Calculated properties

Within BEEF-vdW, HfZrBiSb [No. 164] (remark: doubtful: it includes the strain energy of another functional's geometry) is found to have an E_f of -0.30 eV atom⁻¹.
Within DFT-r2SCAN, NiSbO4 [No. 109] is found to have an E_f of -1.33 eV atom⁻¹.
Cs2InCrI2Cl4 [No. 139] was studied in DFT (LDA) (remark: doubtful: it includes the strain energy of another functional's geometry), where its E_f equals -1.46 eV atom⁻¹.
Within r²SCAN+D3(BJ), WN2 [P6422] is found to have an E_f of -0.28 eV atom⁻¹.
HfMoGe [No. 62] was studied in DFT-HSE06 (remark: doubtful: it includes the strain energy of another functional's geometry), where its E_f equals -0.63 eV atom⁻¹.
Within DFT (LDA), Nb3Ti5C8 [No. 160] (remark: doubtful: it includes the strain energy of another functional's geometry) is found to have an E_f of -0.86 eV atom⁻¹.
In2Al3GaSe6 [No. 8] was studied in PET-OMAD-S+D3(BJ) (machine-learned potential), where its E_f equals -0.52 eV atom⁻¹.
Mg2GaAl2 [No. 10] was studied in DFT-PBEsol, where its E_f equals -0.03 eV atom⁻¹.
Within PET-OMat-S (machine-learned potential), Y2Ir6B [No. 225] is found to have an E_f of -0.66 eV atom⁻¹.
Within MACE-MPA-0 (machine-learned potential), Ba2YSnO6 [Fm-3m] is found to have an E_f of -2.65 eV atom⁻¹.
Within DFT-r2SCAN, W2FeB2 [No. 127] (remark: doubtful: it includes the strain energy of another functional's geometry) is found to have an E_f of -0.35 eV atom⁻¹.
Cs2AgAuBr5Cl [No. 42] was studied in DFT (LDA) (remark: doubtful: it includes the strain energy of another functional's geometry), where its E_f equals -1.18 eV atom⁻¹.
Zr2Ti2C3N [No. 166] was studied in PET-OMAD-S (machine-learned potential), where its E_f equals -1.16 eV atom⁻¹.
A 2D slab of MoReS3Se [No. 10] (layer count 1) was studied in rVV10, where its E_f equals -0.50 eV atom⁻¹.
Within SevenNet-l3i5 (machine-learned potential), SrIrNiSb2 [No. 129] is found to have an E_f of -0.50 eV atom⁻¹.
Within DFT-HSE06, La3ScN2O3 [No. 8] is found to have an E_f of -2.54 eV atom⁻¹.
Rb2KCu3P2 [No. 166] was studied in DFT-PBEsol, where its E_f equals -0.27 eV atom⁻¹.
Within MACE-MPA-0 (machine-learned potential), Cs2U2O6BrCl [No. 6] is found to have an E_f of -2.85 eV atom⁻¹.
Within DFT-PBEsol, Hf2ZnIn [No. 123] is found to have an E_f of -0.20 eV atom⁻¹.
Ba2SrAu2Zn2As4 [C2/m] was studied in PET-MAD-S 1.6+D3(BJ) (machine-learned potential), where its E_f equals -0.93 eV atom⁻¹.
FeNb2Te3S3 [No. 8] was studied in rVV10, where its E_f equals -0.57 eV atom⁻¹.
Within MACE-MPA-0 (machine-learned potential), Ba2Nb2O7 [No. 12] is found to have an E_f of -2.96 eV atom⁻¹.
NaAgGa2Te4 [No. 121] was studied in DFT-HSE06, where its E_f equals -0.50 eV atom⁻¹.
Within r²SCAN+SOC, Ca2Pd3Sb [No. 194] (remark: doubtful: it includes the strain energy of another functional's geometry) is found to have an E_f of -0.83 eV atom⁻¹.